{"compound": "cubic NaMn3Fe4O12", "space_group": "Im-3, No. 204", "method": "PBE+U", "lattice constant a [Å]": 7.475}
{"compound": "monoclinic ordered Ge1.5Si1.5N4", "space_group": "Cc, No. 9", "system": "(001)-plane biaxial strain: +3%, cell clamped out of plane", "method": "CHGNet 0.3.0 (machine-learned potential)", "strain energy [meV atom⁻¹]": 23.62, "mean in-plane stress σ∥ (positive = tensile) [GPa]": 10.30}
{"compound": "Mn2Co2N", "space_group": "Cmmm", "method": "DFT (PBE)", "remark": "doubtful: it includes the strain energy of another functional's geometry", "formation energy from the elements [eV atom⁻¹]": -0.11}
{"compound": "monoclinic LaYCo4P4", "space_group": "C2/m, No. 12", "system": "FM", "method": "WC", "net spin moment [μB per atom]": 0.30}
{"compound": "monoclinic C2Si3", "space_group": "Cm, No. 8", "system": "under uniaxial strain of -3.6% in the [100] direction, other dimensions fixed", "method": "MACE-MPA-0 (machine-learned potential)", "strain energy [meV atom⁻¹]": 14.10, "σ_uniaxial (tensile > 0) [GPa]": -11.04}
{"compound": "IrCo2Si6", "space_group": "P-3m1", "method": "DFT (r2SCAN)", "formation energy from the elements [eV atom⁻¹]": -0.44}
{"compound": "lead(II) oxide", "system": "freestanding sheet", "method": "DFT (PBE)", "average nearest-neighbor distance [Å]": 2.344, "thickness excluding van der Waals radii [Å]": 2.397, "lattice constant a [Å]": 4.029, "mean bond length between the Pb site and its 4 nearest neighbours [Å]": 2.344}
{"compound": "Co2CSe", "space_group": "Pmn21", "method": "PET-OMat-S (machine-learned potential)", "formation energy from the elements [eV atom⁻¹]": 0.15}
{"compound": "monoclinic CrNiAs2Se6", "space_group": "C2, No. 5", "system": "external pressure of 4 GPa", "method": "rev-vdW-DF2", "volume [A^3/atom]": 20.2}
{"compound": "LiSbO3", "space_group": "R-3", "system": "on the lattice of LiBiO3", "method": "DFT (r2SCAN)", "hole effective mass (harmonic mean over directions) [m0]": 3.623}
{"compound": "monoclinic In5BP6", "space_group": "Cm, No. 8", "method": "PET-OMat-S (machine-learned potential)", "lowest optical phonon frequency at Γ (imaginary shown as negative) [cm⁻¹]": 59.88}
{"compound": "tetragonal ordered W0.5Mo0.5O3", "space_group": "P4/mmm, No. 123", "method": "PET-OMat-S (machine-learned potential)", "elastic stiffness coefficient c44 [GPa]": 67.51, "Poisson's ratio (Hill)": 0.252, "polycrystalline P-wave velocity [km s⁻¹]": 8.171, "S-wave velocity of the polycrystalline material [km s⁻¹]": 4.703, "Debye characteristic temperature from elastic data [K]": 643.3}